Calculations on the aqueous cleavage of the Si-Sb bond of SiH2(OH)-SbH2 (a cluster model of antimony-doped silicon) by F⁻ (3 additional explicit water molecules, 1 M etchant, associative mechanism) with r²SCAN-D4/SMD//B3LYP-D4 (remark: this method missed its lab check; the change with temperature is unreliable) yield a log10(k_Eyring/s⁻¹) per bond at 80 °C with 1 mol/L etchant of 5.1.

With r²SCAN+rVV10, we obtain for the band of the bend of OH bonded to Si (mixed with the motion of the slab's own bonds; Si-O stretch of OH bonded to Si; 2 modes per cell) at the reacting site before the step O-H* + InMe3 → O-InMe2* + CH4 on Q³ α-cristobalite SiO2(101) surface (4.9 SiOH nm⁻²) (1.6 nm² surface cell) a fraction of the band's vibrational character from the assigned motion of 54 %.

Calculations on the Si–Cr pair (neutral atoms, isolated) (minimum-energy electronic state among those found) with scalar-relativistic r²SCAN yield an energy of the next electron configuration found above the lowest at 0.3 Å separation of 0.24 eV, an energy of the next electron configuration found above the lowest at 0.35 Å separation of 0.42 eV, an energy of the next electron configuration found above the lowest at 0.7 Å separation of 0.43 eV, an energy of the next electron configuration found above the lowest at 0.8 Å separation of 0.08 eV, an energy of the next electron configuration found above the lowest at 0.9 Å separation of 0.44 eV and an energy of the next electron configuration found above the lowest at 1 Å separation of 0.06 eV.

With r²SCAN + T-matrix and Boltzmann transport, we obtain for P replacing Sb (P_Sb) in Ga1 Sb1 (neutral, defect concentration 1 × 10²⁰ cm⁻³) (remark: this method missed its lab check) a lattice thermal conductivity κ_L at room temperature for a boundary mean free path of 20 nm of 3.83 W/mK, a lattice thermal conductivity κ_L at room temperature for a boundary mean free path of 100 nm of 8.18 W/mK and a lattice thermal conductivity κ_L at room temperature for a boundary mean free path of 1000 nm of 16.7 W/mK.

Calculations on the gas-phase dissociative electron attachment e⁻ + SnMe3Et → SnMe3 + C2H5⁻ with r²SCAN-D4//ωB97X-D3(BJ) (remark: not checked against measurements) yield a reaction threshold energy from thermochemistry at 0 K of 2.92 eV.

With PBE0-D3(BJ)//ωB97X-D3(BJ), we obtain for the gas-phase ion-pair formation e⁻ + TaF5(PMe3) → TaF4(PMe3)⁺ + F⁻ + e⁻ (remark: not checked against measurements) a reaction threshold energy from thermochemistry at 0 K of 8.82 eV.

Calculations on one H2 molecule on free-standing monolayer 1H-MoS2 with one Mo vacancy with HSE06-D3(BJ) on r²SCAN+rVV10 geometries (remark: r2SCAN+rVV10 missed its lab check on the few such cases measured; the molecule can also react with the sheet) yield a physisorption energy (negative if bound) of -0.072 eV.

Calculations on N_i diffusion in W (space group Im-3m) (at the highest-energy saddle point for 3D diffusion, N coordinated by 4 W) with r²SCAN yield a Bader charge on N of -1.49 e and a nitrogen atomic volume V from Bader partitioning of 8.3 Å^3.

Calculations on the breaking of the Si–Cl bond in SiCl(OH)2-Cl by aqueous HF2⁻ (3 additional explicit water molecules, 1 M etchant, associative mechanism) with ωB97M-V/C-PCM//B3LYP-D4 (remark: this method missed its lab check) yield a Gibbs free energy of the reactant complex relative to the separated reactants at 25 °C of -2.1 kJ/mol, a free energy of the Si–F bond-forming transition state TS1 relative to the isolated reactants at 25 °C of 30.1 kJ/mol, a relative Gibbs energy of the intermediate adduct (25 °C, separated reactants taken as zero) of -28.6 kJ/mol, a Gibbs free energy change ΔG on going from the separated reactants to the second TS (Si–Cl scission) at 25 °C of -25.4 kJ/mol and a relative Gibbs energy of the post-reaction complex (25 °C, separated reactants as zero) of -80.6 kJ/mol.

Calculations on Al replacing In (Al_In) in bixbyite In2O3 (indium site of S6 point symmetry, uncharged, [defect] = 1 × 10²⁶ m⁻³) with r²SCAN + T-matrix and Boltzmann transport (remark: this method missed its lab check) yield an average defect scattering rate of 0.5 THz phonons from mass contrast alone of 0.0089 ns⁻¹, an average defect scattering rate of 1 THz phonons from mass contrast alone of 0.13 ns⁻¹, an average defect scattering rate of 1.5 THz phonons from mass contrast alone of 0.64 ns⁻¹, an average defect scattering rate of 2 THz phonons from mass contrast alone of 2.0 ns⁻¹, an average defect scattering rate of 3 THz phonons from mass contrast alone of 16 ns⁻¹ and an average defect scattering rate of 4 THz phonons from mass contrast alone of 28 ns⁻¹.

Calculations on an O atom (in Cl2HMoO; bonded to Mo) of reacted MoO2Cl2 (split into Cl2HMoO (with H from the slab, on Ge) and O (on Si)) on Si0.5Ge0.5(100)-(2×1) slab whose dimer atoms each carry one H (surface coverage 0.82 nm⁻²) with r²SCAN on r²SCAN+rVV10 geometries (remark: one random arrangement of the alloy; other products may be lower) yield a ground-state partial charge on O from Bader analysis of -0.74 e.

Calculations on Ru(0001) with an adlayer of H atoms (supercell area of 1.02 nm²) with rev-vdW-DF2 yield a work function at an adsorbate density of 1.0 nm⁻² of 5.30 eV, an adsorbate Bader charge, averaged over the adlayer, at 1.0 adsorbates/nm² of -0.26 e, a work function at an adsorbate density of 3.9 nm⁻² of 5.30 eV, an adsorbate Bader charge, averaged over the adlayer, at 3.9 adsorbates/nm² of -0.26 e, a work function at an adsorbate density of 7.9 nm⁻² of 5.29 eV and an adsorbate Bader charge, averaged over the adlayer, at 7.9 adsorbates/nm² of -0.25 e.